At the HSE06 level, Zn2Ti (space group P-62m) shows a formation energy from the elements of -0.2 eV per atom. At the PET-OMAD-S (machine-learned potential) level, BiScKCsSe4 (space group P2/m) shows an incompressibility of 38 GPa. At the SevenNet-l3i5 (machine-learned potential) level, InRu2Y3 (space group P4/mmm) (ε_biax = -2% in the (110) plane) shows a cell volume per atom of 22 Å^3/atom. At the rVV10 level, ordered In0.5Ga0.5S0.5Te0.5 (space group P-3m1) shows a lowest ω_opt(Γ) (< 0 if imaginary) of 19.74 cm^-1. According to PBEsol, Zn2SrCs2S4 (space group C2/m) has a Debye temperature (elastic) of 226.4 K. According to HSE06, InTl3K2I6 (space group C2) has a cell volume per atom of 45 Å^3/atom. According to LDA+U, FeO (space group P42/mmc) (at the lattice parameters of CuO) has a total magnetic moment per atom of 2.0 μ_B/atom. At the PET-OMAD-S (machine-learned potential) level, RhBaSi2 (space group R-3m) shows a formation energy from the elements of -0.7 eV per atom. According to r2SCAN, In2O3 (space group Pbcn) (+1.5% axial strain in the [010] direction) has a ΔE vs. the undeformed cell of 1.855 meV per atom and a uniaxial stress (tension positive) of 3.238 GPa. At the LDA level, ordered Sr0.5Ca0.5ScPO (space group Pm) shows a formation energy from the elements of -2.3 eV per atom. According to PET-OMat-S (machine-learned potential), ordered Ti0.5Hf0.5Ga3 (space group P4/mmm) has a lowest ω_opt(Γ) (< 0 if imaginary) of 73.60 cm^-1. According to r2SCAN, ordered In0.5Al0.5BSb2 (space group Pmm2) has a cell volume per atom of 25 Å^3/atom. At the PBEsol level, Sc3Sb2Te (space group P-3m1) shows a lowest ω_opt(Γ) (< 0 if imaginary) of 94.09 cm^-1, a phonon-limited in-plane resistivity ρ_ab at 300 K of 21.95 μΩ cm, a phonon resistivity ρ_ph parallel to c at T = 300 K of 25.45 μΩ cm, an EPC constant λ of 0.220 and a 300 K electron mean free path of 9.861 nm. According to PBEsol, CaO3 (space group Aea2) (ε_biax = +1% in the (001) plane) has a cell volume per atom of 12 Å^3/atom. At the LDA level, ScInAlN3 (space group P3m1) shows a m_e* of 0.52 mₑ. At the vdW-DF level, ordered W0.75Mo0.25 (space group P4/mmm) shows a theoretical VBM–CBM gap of 0.0 eV.